Compound & Symmetry & System & Method & Result \\
\hline
CuAsTe & Pnma, no. 62 & - & r²SCAN+rVV10 & theoretical density 6.06 g cm⁻³; formation energy ΔE$_{cp}$ relative to the most competing phases -7 meV atom⁻¹; cohesive energy 3.27 eV atom⁻¹; density of states at the Fermi level 0.19 per eV per atom \\
Heusler Pd$_2$TiIn & - & - & r²SCAN & theoretical density 9.51 g cm⁻³; formation energy ΔE$_{cp}$ relative to the most competing phases -26 meV atom⁻¹; cohesive energy 4.44 eV atom⁻¹; density of states at the Fermi level 0.84 per eV per atom \\
IrIn$_5$ & Pmma, no. 51 & - & r²SCAN & theoretical density 9.29 g cm⁻³; formation energy ΔE$_{cp}$ relative to the most competing phases 16 meV atom⁻¹; cohesive energy 3.36 eV atom⁻¹; density of states at the Fermi level 0.33 per eV per atom \\
CuZnGaSe$_3$ & C222$_1$, no. 20 & - & r²SCAN+rVV10 & theoretical density 5.53 g cm⁻³; formation energy ΔE$_{cp}$ relative to the most competing phases 4 meV atom⁻¹; cohesive energy 3.47 eV atom⁻¹ \\
Ca$_3$IrSi$_3$ & Cm, no. 8 & spin polarization neglected & r²SCAN & theoretical density 4.13 g cm⁻³; cohesive energy 4.58 eV atom⁻¹; density of states at the Fermi level 0.467 per eV per atom \\
YCr$_2$AsO$_8$ & Cm, no. 8 & - & r²SCAN+U & theoretical density 4.06 g cm⁻³; formation energy ΔE$_{cp}$ relative to the most competing phases 297 meV atom⁻¹ \\
GaGeO$_3$ & P$\bar{3}$1m, no. 162 & - & r²SCAN & theoretical density 5.02 g cm⁻³; formation energy ΔE$_{cp}$ relative to the most competing phases 59 meV atom⁻¹; cohesive energy 4.85 eV atom⁻¹ \\
AgCuZnSiTe$_4$ & I$\bar{4}$, no. 82 & - & r²SCAN & theoretical density 5.71 g cm⁻³; formation energy ΔE$_{cp}$ relative to the most competing phases 1 meV atom⁻¹; cohesive energy 2.98 eV atom⁻¹ \\
Ca$_2$Ir$_3$O$_8$ & C2/m, no. 12 & spin polarization neglected & r²SCAN & theoretical density 7.73 g cm⁻³; cohesive energy 5.33 eV atom⁻¹; density of states at the Fermi level 0.781 per eV per atom \\
GST-415 & Immm, no. 71 & - & r²SCAN+rVV10 & theoretical density 6.46 g cm⁻³; formation energy ΔE$_{cp}$ relative to the most competing phases 96 meV atom⁻¹; cohesive energy 3.14 eV atom⁻¹; density of states at the Fermi level 0.41 per eV per atom \\
AgZnGaS$_3$ & Cm, no. 8 & - & r²SCAN & theoretical density 4.50 g cm⁻³; formation energy ΔE$_{cp}$ relative to the most competing phases 22 meV atom⁻¹; cohesive energy 3.40 eV atom⁻¹ \\
InGa$_2$AlO$_6$ & Pna2$_1$, no. 33 & - & r²SCAN & theoretical density 5.80 g cm⁻³; formation energy ΔE$_{cp}$ relative to the most competing phases 32 meV atom⁻¹; cohesive energy 5.17 eV atom⁻¹ \\
Nb$_6$Mo$_5$Pt & Immm, no. 71 & - & GGA-PBEsol & theoretical density 10.47 g cm⁻³; formation energy ΔE$_{cp}$ relative to the most competing phases 11 meV atom⁻¹; density of states at the Fermi level 0.50 per eV per atom \\
Ca2Pd3Sb4 & I4/mmm & - & r²SCAN & theoretical density 6.96 g cm⁻³; formation energy ΔE$_{cp}$ relative to the most competing phases 20 meV atom⁻¹; cohesive energy 3.72 eV atom⁻¹; density of states at the Fermi level 0.40 per eV per atom \\
Nd$_3$Mg$_3$AgCd$_2$ & P$\bar{6}$2m, no. 189 & - & r²SCAN & theoretical density 5.90 g cm⁻³; formation energy ΔE$_{cp}$ relative to the most competing phases 3 meV atom⁻¹; density of states at the Fermi level 0.99 per eV per atom \\
HfFe$_2$Si$_2$ & Pbcm, no. 57 & - & r²SCAN & theoretical density 8.75 g cm⁻³; formation energy ΔE$_{cp}$ relative to the most competing phases -14 meV atom⁻¹; cohesive energy 5.54 eV atom⁻¹; density of states at the Fermi level 0.49 per eV per atom \\
Zr$_2$B & R$\bar{3}$m, no. 166 & - & r²SCAN & theoretical density 6.28 g cm⁻³; formation energy ΔE$_{cp}$ relative to the most competing phases 32 meV atom⁻¹; cohesive energy 6.34 eV atom⁻¹; density of states at the Fermi level 0.53 per eV per atom \\
Y$_2$FeC$_2$ & Pnma, no. 62 & - & r²SCAN & theoretical density 5.53 g cm⁻³; formation energy ΔE$_{cp}$ relative to the most competing phases 81 meV atom⁻¹; cohesive energy 5.92 eV atom⁻¹; density of states at the Fermi level 0.30 per eV per atom \\
TiTa$_2$AlC$_2$ & P6$_3$/mmc, no. 194 & - & r²SCAN & theoretical density 9.89 g cm⁻³; formation energy ΔE$_{cp}$ relative to the most competing phases -12 meV atom⁻¹; cohesive energy 7.31 eV atom⁻¹; density of states at the Fermi level 0.23 per eV per atom \\
Sc5Pt2 & C2/c & - & r²SCAN & theoretical density 6.69 g cm⁻³; formation energy ΔE$_{cp}$ relative to the most competing phases 39 meV atom⁻¹; cohesive energy 5.36 eV atom⁻¹; density of states at the Fermi level 1.33 per eV per atom \\
HfPd$_6$Sn & Fm$\bar{3}$m, no. 225 & - & r²SCAN & theoretical density 12.24 g cm⁻³; formation energy ΔE$_{cp}$ relative to the most competing phases 33 meV atom⁻¹; cohesive energy 4.94 eV atom⁻¹; density of states at the Fermi level 0.18 per eV per atom \\
AgZn$_2$GaS$_4$ & I$\bar{4}$2m, no. 121 & - & r²SCAN & theoretical density 4.42 g cm⁻³; formation energy ΔE$_{cp}$ relative to the most competing phases 10 meV atom⁻¹; cohesive energy 3.34 eV atom⁻¹ \\
CuPt-ordered GaAlAs2 & R3m & - & r²SCAN & theoretical density 4.49 g cm⁻³; formation energy ΔE$_{cp}$ relative to the most competing phases 3 meV atom⁻¹; cohesive energy 3.57 eV atom⁻¹ \\
Ti$_4$CrBi$_2$ & I4/mcm, no. 140 & - & r²SCAN & theoretical density 7.77 g cm⁻³; formation energy ΔE$_{cp}$ relative to the most competing phases -12 meV atom⁻¹; cohesive energy 4.05 eV atom⁻¹; density of states at the Fermi level 0.25 per eV per atom \\